Calculated properties

Pt<sub>2</sub>Ru<sub>5</sub>(010) surface (space group Immm) (film 9.5 angstroms in thickness) was studied in vdW-DF (remark: doubtful: it includes the strain energy of another functional's geometry), where its surface energy equals 2.5 J m⁻². AlRbPH(11-20) surface (space group P6<sub>3</sub>mc) (film 7.9 angstroms in thickness) was studied in GGA-PBEsol, where its surface energy equals 0.5 J m⁻². Zn<sub>3</sub>PtSc<sub>3</sub>Si<sub>2</sub>(10-10) surface (space group P-62m) (film 22.5 angstroms in thickness) was studied in GGA-PBEsol, where its surface energy equals 1.7 J m⁻². Within PET-OMAD-S+D3(BJ) (machine-learned potential), ScKSeTe(11-20) surface (space group R3m) (film 8.2 angstroms in thickness) is found to have a surface energy of 0.7 J m⁻². Within HSE, Sc<sub>5</sub>PSe<sub>4</sub>(100) surface (space group I4/m) (film 17.0 angstroms in thickness) (remark: doubtful: it includes the strain energy of another functional's geometry) is found to have a surface energy of 0.9 J m⁻². Within SevenNet-l3i5 (machine-learned potential), Al<sub>3</sub>NbTi<sub>2</sub>(11-20) surface (space group P-3m1) (film 9.0 angstroms in thickness) is found to have a surface energy of 1.3 J m⁻². TiZr<sub>3</sub>N<sub>4</sub>(100) surface (space group I4/mmm) (film 11.2 angstroms in thickness) was studied in vdW-DF2 (remark: doubtful: it includes the strain energy of another functional's geometry), where its surface energy equals 1.2 J m⁻². The (100) surface of Li2HgHF6 (space group C2/m) (5.6 Å film) was studied in r²SCAN, where its surface energy equals 0.3 J m⁻². Within GGA-PBEsol, Mo<sub>5</sub>W<sub>4</sub>(110) surface (space group I4/mmm) (film 20.0 angstroms in thickness) is found to have a surface energy of 3.3 J m⁻². NiNa<sub>2</sub>RbO<sub>2</sub>(100) surface (space group I4/mmm) (film 6.9 angstroms in thickness) was studied in GGA-PBEsol, where its surface energy equals 0.4 J m⁻². AlWTaTi(110) surface (space group P4mm) (film 11.5 angstroms in thickness) was studied in GGA-PBEsol, where its surface energy equals 2.5 J m⁻². Within GGA-PBEsol, the (010) surface of Rh2B (space group Pnma) (5.7 Å film) is found to have a surface energy of 2.3 J m⁻². The (010) surface of Mg2Cu (space group Fddd) (6.7 Å film) was studied in GGA-PBEsol, where its surface energy equals 1.1 J m⁻². Within GGA-PBEsol, the (100) surface of Ni5Ge (space group Cmmm) (5.3 Å film) is found to have a surface energy of 2.3 J m⁻². Within HSE, Sc<sub>8</sub>Te(10-10) surface (space group P-62m) (film 7.2 angstroms in thickness) (remark: doubtful: it includes the strain energy of another functional's geometry) is found to have a surface energy of 1.4 J m⁻². Within HSEsol, Bi<sub>2</sub>SbTe(10-10) surface (space group R-3m) (film 8.0 angstroms in thickness) (remark: doubtful: it includes the strain energy of another functional's geometry) is found to have a surface energy of 0.4 J m⁻². Within HSE, SnHg<sub>2</sub>SiAs<sub>4</sub>(100) surface (space group I-4) (film 6.0 angstroms in thickness) (remark: doubtful: it includes the strain energy of another functional's geometry) is found to have a surface energy of 0.4 J m⁻². The (10-10) surface of NiIn6Bi2 (space group P-62m) (6.9 Å film) was studied in HISS (remark: doubtful: it includes the strain energy of another functional's geometry), where its surface energy equals 0.3 J m⁻². Within SevenNet-0 (machine-learned potential), tricopper silicide(0001) surface (space group P6<sub>3</sub>/mmc) (film 8.1 angstroms in thickness) is found to have a surface energy of 0.9 J m⁻². Within GGA-PBEsol, CrCs<sub>2</sub>F<sub>6</sub>(110) surface (space group Fm-3m) (film 9.4 angstroms in thickness) is found to have a surface energy of 0.1 J m⁻². Within PET-OMAD-S (machine-learned potential), a (100) slab of tetragonal Tl2MgSiTe4 (space group I-42m) (4.2 Å film) is found to have a surface energy of 0.2 J m⁻². The (110) surface of BaSrAl2 (space group Cmcm) (8.8 Å film) was studied in GGA-PBEsol, where its surface energy equals 0.7 J m⁻². Within BEEF-vdW, LaCaBa(100) surface (space group P4/nmm) (film 9.8 angstroms in thickness) (remark: doubtful: it includes the strain energy of another functional's geometry) is found to have a surface energy of 0.6 J m⁻². InPt<sub>3</sub>Rh(001) surface (space group Cmcm) (film 7.9 angstroms in thickness) was studied in GGA-PBEsol, where its surface energy equals 2.0 J m⁻².